Simulation summary

crystal  space group  case  method  remark  result
NiPt2AgCu4  Pmm2  -  SevenNet-l3i5 (machine-learned potential)  -  Voigt–Reuss–Hill shear modulus 47.96 GPa; Hill-averaged Young's modulus 131.3 GPa; highest zone-center phonon frequency of the computed cell 253.1 cm⁻¹; mixing energy relative to Ni3AgCu4 and Pt3AgCu4 in the Pmm2 structure -5.430 meV per atom; Poisson's ratio (Hill) 0.369; aggregate compressional wave velocity V_P 4.306 km/s
zirconium tantalum molybdenum carbide Zr2Ta2MoC5  Cm  C-site P (PC) (next to 6 Ta), sublattice concentration 1/15  r2SCAN  -  D(E) averaged from about 0.4 eV below to about 0.4 eV above E_F 0.336 states/eV per atom
tetradymite-type Bi2Te2Se  R-3m  Si substituting for Te, 1 in 14  N12  doubtful: the k-points may have missed a band edge, or a crossing of bands  calculated energy of the lowest unoccupied state relative to the highest occupied state 0.238 eV
chalcopyrite CdSiSb2  -  -  r2SCAN  -  average volume per atom 30.4 Å^3/atom
IrRh7  Fm-3m  Co substituting for Ir, 1 in 4  r2SCAN  -  D(E) averaged from about 0.4 eV below to about 0.4 eV above E_F 1.255 states/eV per atom; spin polarization P close to the Fermi level -2.04 %; maximum site-projected spin moment 2.137 μ_B
Rb3AlF6  I4/m  neutral Rb vacancy (8-fold site), 30-atom cell  r2SCAN  -  total spin magnetic moment of the cell 1.002 μ_B; maximum site-projected spin moment 0.093 μ_B
In5P3AsSb  Cm  neutral O interstitial, 30-atom cell, from the pure elements  PBEsol  -  E_form -1.47 eV
YScTa2Ir4Sb2P2  Pm  -  PBEsol  -  orientationally averaged effective hole mass (harmonic average) 0.680 m_e; mixing energy relative to YScTa2Ir4Sb4 and YScTa2Ir4P4 in the Pm structure 37.02 meV per atom